DFT results

1. Cu3InTe4 (space group P-4m2), (102) surface: r²SCAN (remark: on the Te side of (102), nearest to Cu and Te) barrier to splitting gaseous H2 in r2SCAN 0.554 eV, energy of H2's fragments side by side in r2SCAN 0.18 eV, transition-state energy for splitting H2 in r2SCAN 0.55 eV